First-principles data

hydroxylated monoclinic ZrO2(-111), with 4.5 bridging OH per nm², Si atom (bonded to C and 2 Cl, and to 2 O of the surface) of intact adsorbed Si(nPr)Cl3, coverage 0.75 per nm² by r²SCAN+rVV10 (remark: partly dissociated, with a bond stretched by over 18%; at best metastable, as a reacted form is lower; a bond of the surface opens) => bond length Si-C 1.91 Å, shortest bond length Si-Cl 2.24 Å, longest bond length Si-Cl 2.26 Å, shortest bond length Si-O (to the surface) 1.74 Å, longest bond length Si-O (to the surface) 1.79 Å, height above the adsorbate-free surface's top heavy atom 1.1 Å